## intermetallic Pd5In7 in I4mm, no. 107
DFT (PBEsol) results
lowest optical phonon at the zone centre (negative if imaginary): 55.03 cm⁻¹